First-principles data

oxygen-vacancy–nitrogen complex near the interface of an amorphous SiO2 film on amorphous InGaZnO4, a-InGaZnO4 side of interface 1, d = 1.3 Å by HISS (remark: one site in one model; a metastable level in HSE06; the same calculation in HSE06 missed its lab check) → transition level above valence band of amorphous InGaZnO4 (+1/0) 1.46 eV